Task: estimate the RPBE on rescaled r²SCAN geometries result for a free-standing 0.8 nm thick (100) film of copper dialuminide (I4/mcm) (atomic layers: 8, termination: Al on both faces, as-cut spacing to next Al layer: 1.09 Å, temperature: 300 K, transport direction: [010]) (remark: not checked against measurements).
Answer: ballistic conductance per unit width G/W 7.71 G₀/nm, ballistic conductance per unit cross-sectional area 0.733 ×10¹⁵ S/m², ballistic conductance per area normalized to the bulk value 0.777 and bulk-normalized conductivity (CRTA, same τ as bulk) 0.833

Task: estimate the HSE06 result for O at an interstitial site in amorphous Ga-Zn oxide (Ga:Zn = 1:2 at. ratio) (site that forms a peroxide in charge state 0, with one O bonded to Ga at 1.89 Å and Zn at 2.03 Å and the other to Zn at 2.05, 2.23 and 2.24 Å, E_F at the CBM, relative to ½O₂) (remark: a learned potential made the glass; not checked against measurements, and a related check on crystals missed; one site in one model).
Answer: charged-state formation energy (q = 0) 0.65 eV and charged-state formation energy (q = -2) -2.10 eV

Q: What does rev-vdW-DF2 give for surface-bound MoO₂I₂ on silicon-terminated Mo₅Si₃(110)?
A: The nearest surface Si distance from adsorbate Mo is 2.45 Å, the shortest Mo(adsorbate)–Mo(surface) bond length is 2.94 Å, the nearest surface Mo distance from adsorbate I is 2.84 Å, the nearest surface Si distance from adsorbate O is 1.65 Å, the nearest surface Mo distance from adsorbate O is 2.00 Å and the max. Mo-I bond length (adsorbate) is 3.04 Å.

Q: What does LAK on r²SCAN geometries give for a Zn atom (bonded to 4 O; 3.11 Å from the defect) at interstitial H (charge -1; as a hydroxyl; nearest metals Ga at 2.4 Å, In at 2.5 Å, Zn at 2.6 Å, In at 2.7 Å and Zn at 2.7 Å) in amorphous InGaZnO4 (cooled at 270 K/ps) (remark: such values missed their lab check; a learned potential made the glass; it may ionize in a larger cell; metals trap two of the electrons, and in HSE06 such forms are almost never as stable as charge +1; includes a lasting rearrangement of the glass)?
A: The ⁶⁷Zn NMR quadrupolar coupling parameter C_Q is -16.6 MHz.

Task: estimate the harmonic transition-state theory on RPBE//rev-vdW-DF2 result for Br atom transfer from adsorbed SiBr₄ to the Si-terminated (112) surface of tetragonal MoSi₂, leaving SiBr₃* (remark: the reactant is unbound in this method, so this means little).
Answer: log10 of the forward rate coefficient in s⁻¹ at 200 °C 8.0, log10 of the forward rate coefficient in s⁻¹ at 300 °C 9.0 and log10 of the forward rate coefficient in s⁻¹ at 400 °C 9.6

Task: estimate the optB88-vdW//rev-vdW-DF2 result for the elementary step SiHN(C(CH₃)(NCH(CH₃)₂))(CH(CH₃)₂)* → SiN(C(CH₃)(NCH(CH₃)₂))(CH(CH₃)₂)* + H* over CoSi₂(111) with Si termination (remark: the same calculation in rev-vdW-DF2 missed its lab check).
Answer: forward barrier E_a,fwd, referenced to the adsorbed reactant 0.99 eV

Q: What does r²SCAN+rVV10 give for O on S's site in free-standing monolayer 2H-MoS2 (remark: not checked against measurements)?
A: The zero-charge formation energy from gaseous O₂ and α-S is -1.34 eV.

Q: What does r²SCAN give for B interstitial migration in bixbyite indium oxide (path: the lowest for long-range travel, charge +3) (remark: a rival form or path lies close; not checked against measurements)?
A: The minimum eigenvalue of ΔP_ij = P_ij(saddle) − ⟨P_ij(ground state)⟩, averaged over orientations, P being the elastic dipole tensor (positive for expansion) is -10.7 eV, the intermediate principal value of the saddle-point elastic dipole tensor relative to the orientation-averaged ground state (positive = expansive) is 0.0 eV and the highest principal value of the activation elastic dipole tensor (saddle point minus orientation-averaged ground state, positive for expansion) is 5.0 eV.

Task: estimate the DLPNO-CCSD(T)/CBS//B3LYP-D4 plus ωB97M-V/SMD solvation result for Si-Si bond cleavage in Si(OH)₃-SiH₃ (a cluster model of silicon) by OH⁻ in aqueous solution (3 added explicit waters, c(etchant) = 1 mol/L, along the associative path) (remark: this method missed its lab check; the change with temperature is unreliable).
Answer: per-bond log10 TST rate (rate in s⁻¹) for 1 M etchant at T = 80 °C 5.1

Q: What does HSE06-D3(BJ)//r²SCAN+rVV10 give for the reaction Hf(Me2amd)3* + F* → Hf vacancy + HfF(Me2amd)3(g) (Me2amd = N,N'-dimethylacetamidinate) at a top Hf atom (originally bonded to 5 F and 1 O) on F-covered amorphous HfO₂ (6.7 F atoms/nm²) (A = 1.19 nm² per surface cell) (remark: not checked against measurements; a state may be metastable; crowded by its periodic images; one patch of a glass that a learned potential made; the surface is metastable, as it has a lower form)?
A: The energy to desorb the etch product is 5.13 eV.

Task: estimate the ωB97M-V/C-PCM//B3LYP-D4 with no outer waters and a literature proton hydration energy result for the aqueous equilibrium H2CO3 ⇌ HCO3⁻ + H⁺ (ligand, in any protonation state: carbonate) (remark: the same calculation in ωB97M-V/SMD missed its lab check).
Answer: negative base-10 logarithm of the acid dissociation constant at 25 °C 4.1

Task: estimate the ωB97M-V without VV10//ωB97X-D3(BJ) result for gaseous HfCp2(OMe)2 (name: bis(cyclopentadienyl)dimethoxohafnium).
Answer: μ 0.90 D

Task: estimate the rev-vdW-DF2 result for the band of the Si-H stretch of SiH2 bonded to two Si (the higher in wavenumber of 2 such; one mode per cell) at the reacting site before the step Cl* + H* → HCl(g) (with one atom from each of two neighbouring top atoms that aren't dimerised (SiH-Cl and SiH-H); each site atom also has an outer H) on Si(001)-2×1 with adsorbed H on all spectator sites (A_cell = 2.4 nm²) (remark: not checked against measurements).
Answer: I_IR per cell (E ⊥ surface) 3.1 km/mol

Q: What does optB88-vdW//rev-vdW-DF2 give for HCOOH(a) → COOH(a) + H(a) on the Mo(110) surface with a preadsorbed fluorine density of 10.7 atoms/nm² (lateral cell area: 1.12 nm²) (remark: the same calculation in rev-vdW-DF2 missed its lab check on clean surfaces' barriers; the layer has a lower arrangement that the search missed; the barrier may be too high, as the path starts above the reactants' lowest state; the layer rearranges into a higher form than its reference, and a lower one may exist; any barrier to entering the layer is left out)?
A: The apparent activation energy relative to the gas-phase reactant is -0.89 eV.

Q: What does RPBE//rev-vdW-DF2 give for the reaction H2* → 2 H* on Ru(0001) precovered with 2.0 tmm per nm² (1.02 nm² cell, tmm: trimethylenemethane)?
A: The forward barrier E_a,fwd, referenced to the adsorbed reactant is 0.01 eV, the reverse barrier height, E_b,rev, from products at infinite separation on the surface is 0.74 eV, the apparent activation energy relative to the gas-phase reactant is -0.18 eV and the ΔΔE_TS (covered − clean, each vs. gas phase) is 0.06 eV.

Q: What does a collision-limit estimate on r²SCAN-D4//PBE0-D3(BJ) give for the gas-phase reaction Ge(SiCl3)Cl3 → GeCl3 + SiCl3 (remark: not checked against measurements)?
A: The log10 of the upper-bound first-order rate constant (s⁻¹) in the high-pressure limit at 200 °C is -8.6, the log10 of the upper-bound first-order rate constant (s⁻¹) in the high-pressure limit at 300 °C is -3.6 and the log10 of the upper-bound first-order rate constant (s⁻¹) in the high-pressure limit at 400 °C is -0.1.

Q: What does ωB97M-V//ωB97X-D3(BJ) give for the gas-phase dissociation ZnCl(hmds)⁻ → Zn(hmds)⁻ + Cl (hmds: bis(trimethylsilyl)amido) (remark: not checked against measurements)?
A: The E_diss at 0 K is 3.57 eV.

Q: What does rev-vdW-DF2//r²SCAN+rVV10 give for the reaction 1/2 Cl2(g) → Cl(surface) on Cl/TiN(100) with 1.4 Cl atoms nm⁻² adsorbed on the originally clean surface (A = 0.71 nm² per surface cell) (remark: not checked against measurements)?
A: The mean reaction energy between zero coverage and this coverage is -2.51 eV.

Q: What does binary-encounter-Bethe (BEB) theory on Hartree-Fock orbitals with an ωB97M-V threshold give for gaseous Co(CO)(NO)(N2) (name: carbonyl(dinitrogen)(nitrosyl)cobalt) (remark: not checked against measurements; its ionization threshold is unsure; Hartree-Fock's electronic state may differ from DFT's; spin-contaminated)?
A: The peak total electron-impact ionisation cross-section is 10.3 Å² and the peak position of the electron-impact ionization cross section is 104 eV.

Task: estimate the rev-vdW-DF2 result for the band of the rock of CH3 bonded to N (the 3rd highest in wavenumber of 3 such; 2 modes per cell) at the reacting site after the step O-H* + Mo(NtBu)2(NMe2)2 → O-Mo(NtBu)2(NMe2)* + HNMe2 on OH-terminated α-cristobalite SiO₂(101) with 4.9 single Si-OH groups per nm² (A_cell = 1.6 nm²) (remark: not checked against measurements; the product may have lower forms).
Answer: I_IR per cell (E ⊥ surface) 15 km/mol

Q: What does rev-vdW-DF2 give for the H-transfer step from adsorbed CH₂CHCCH to the Rh(211) surface, CH₂CHCCH* → CHCHCCH* + H*?
A: The C–H distance in the transition state, breaking bond is 1.59 Å, the magnitude of the TS imaginary frequency with the slab atoms held fixed is 781 cm-1, the Bader charge on the adsorbate in the transition state (net) is -0.49 e and the zero-point energy correction to the forward activation energy is -0.13 eV.

Q: What does HSE06 give for an In atom (bonded to 5 O at 2.04 to 2.26 Å; 1.4 Å into the amorphous InGaZnO4 from the interface) in a stack of a-HfO₂ on a-InGaZnO₄ (remark: one small model of the interface)?
A: The ground-state IAO charge of In is 1.16 e.

Task: estimate the rev-vdW-DF2//r²SCAN+rVV10 result for the reaction Ru(EtCp)2 → Ru(EtCp)* + EtCp* (Ru(EtCp)2 = bis(ethylcyclopentadienyl)ruthenium) at a full inhibitor layer of butylphosphonic acid (bound by BuPO3H2 → PC4H10O3* + ½ H2; 5.4 per nm²) on bare Cu(111) (1.48 nm² cell) (remark: not checked against measurements; a surface atom is drawn up, over an unknown barrier; from a constrained structure, not a true saddle).
Answer: ΔE_TS (vs. separated reactants) 4.06 eV, activation barrier relative to the adsorbed state 4.58 eV and ΔE_TS = E_TS(with inhibitor) − E_TS(without inhibitor), best site on each surface 3.96 eV

Task: estimate the detailed balance with unit sticking on optB88-vdW//rev-vdW-DF2 result for ZrCl4 adsorbed on Si-terminated ZrSi2(021) (axes c < a < b) (remark: the same calculation in rev-vdW-DF2 missed its lab check on binding energies).
Answer: common logarithm of the desorption rate coefficient k_des in s⁻¹ at 200 °C 1.2, common logarithm of the desorption rate coefficient k_des in s⁻¹ at 300 °C 4.0 and common logarithm of the desorption rate coefficient k_des in s⁻¹ at 400 °C 6.0

Q: What does harmonic transition-state theory on r²SCAN+rVV10//rev-vdW-DF2 give for the CCHCHCHC + O → CCHCCHC + OH reaction with all species adsorbed on Ni(111) (remark: the same calculation in rev-vdW-DF2 missed its lab check on barriers; a much lower path may exist)?
A: The log10 of the site-normalized forward rate constant in s⁻¹ at unit coverages, 200 °C is -5.4, the log10 of the site-normalized forward rate constant in s⁻¹ at unit coverages, 300 °C is -2.2, the log10 of the site-normalized forward rate constant in s⁻¹ at unit coverages, 400 °C is 0.1 and the log10 of the backward rate constant in site⁻¹ s⁻¹ at 300 °C and unit coverages is 2.7.

Task: estimate the LDA on r²SCAN geometries result for the extrinsic stacking fault on (0001) in titanium (P6₃/mmc) (remark: not checked against measurements).
Answer: fault energy per unit area 439 mJ/m²

Task: estimate the ωB97M-V result for the gas-phase reaction InCl3 + HF → InFCl2 + HCl.
Answer: size of the imaginary frequency along the reaction coordinate at the transition state 230 cm-1, d(F-H) of the breaking bond in the transition state 1.472 Å, d(In-Cl) of the breaking bond in the transition state 2.641 Å, TS Cl-H bond distance (bond being made) 1.380 Å and TS In-F bond distance (bond being made) 2.030 Å

Task: estimate the r²SCAN+rVV10 result for thiophene adsorbed on bare RuAl(110) (molecular adsorption, coverage 1.00 nm⁻²) (remark: at best metastable, as a reacted form is lower in r2SCAN+rVV10).
Answer: minimum S-Al distance between adsorbate S and surface Al 2.45 Å, minimum S-Ru distance between adsorbate S and surface Ru 2.34 Å, minimum C-Ru distance between adsorbate C and surface Ru 2.14 Å, largest-magnitude change in S-C bond length on adsorption (signed) 0.218 Å, largest Δr(C–C) upon adsorption 0.153 Å and largest-magnitude change in C-H bond length on adsorption (signed) 0.021 Å

Task: estimate the ωB97X-D3(BJ) result for gaseous SiH(OMe)2⁺ (singlet, cation of: hydridodimethoxosilicon).
Answer: ZPE 2.586 eV

Task: estimate the r²SCAN+rVV10 result for an unsupported (100) nanosheet comprising 8 cationic layers of t-ZrO₂ (P42/nmc) (indices referred to a 3.6 × 3.6 × 5.2 Å cell, 1 × (2 N substituting for 3 O) per 37 Å² surface cell on each side) (remark: not checked against measurements; it may have no barrier to the lower form; only metastable).
Answer: average surface M–O_2c bond length 2.04 Å, mean Bader charge of 2-coordinate oxygen at the surface -1.35 e, average surface M–O_3c bond length 2.13 Å and mean Bader charge of 3-coordinate oxygen at the surface -1.33 e

Task: estimate the LAK result for Lu2Ir3Si5 (Ibam) (r2SCAN structure, axes c < a < b).
Answer: specific Sharvin conductance, (001) plane 0.292 ×10¹⁵ S/m², specific Sharvin conductance, (100) plane 0.224 ×10¹⁵ S/m², specific Sharvin conductance, (010) plane 0.242 ×10¹⁵ S/m², specific Sharvin conductance, (110) plane 0.245 ×10¹⁵ S/m², specific Sharvin conductance, (101) plane 0.282 ×10¹⁵ S/m² and specific Sharvin conductance, (011) plane 0.279 ×10¹⁵ S/m²

Q: What does transition-state theory on ωB97M-V//PBE0-D3(BJ) with Lindemann falloff give for the gas-phase reaction Al(CH3CH(CH3)O)(N(CH3)2)2 → AlH(CH3CH(CH3)O)(N(CH3)2) + CH3NCH2 (remark: this method missed its lab check on main-group rates)?
A: The log10 of the first-order rate constant in s⁻¹ at 300 °C under 100 Pa of N₂ is -3.1.